Computed values

According to HSE06//r2SCAN+rVV10, Si(100)-(2×1) passivated with one H per dimer atom (two per dimer) at an adsorbed HF coverage of 5.1 per nm² (cell area 1.18 nm²) (remark: a rebuilt layer, which a real surface needn't reach; r2SCAN+rVV10 missed its lab check on level shifts) has a slab VBM vs. vacuum of -6.02 eV and a conduction band minimum of the slab relative to vacuum of -3.96 eV. According to r2SCAN+rVV10, an inhibitor layer of imidazole (bound by imidazole → imidazole*) on amorphous SiO2 with 4.1 OH per nm² (1.45 nm² cell, 0.7 molecules per nm²) (remark: one patch of a glass that a learned potential made; the slab has a lower form; this layer may not form) has a HOMO level of the slab relative to vacuum of -6.59 eV and a conduction band minimum of the slab relative to vacuum of -2.01 eV. According to r2SCAN+rVV10, the etch step (*N)2(*NH)SiCl + H2O(g) → (*N)2SiCl(OH)···*NH2 (H2O adding across the Si-N back bond (to *NH)) on β-Si₃N₄(0001) with NH₂ and NH coverages of 6.0 and 6.0 nm⁻² (in-plane cell area of 1.50 nm²) has a vacuum-aligned HOMO level of the starting slab of -4.51 eV, a lowest unoccupied level of the slab relative to the vacuum level before reaction of -0.60 eV and a Δμ⊥ per cell (initial surface → TS, outward positive) of -0.24 e Å.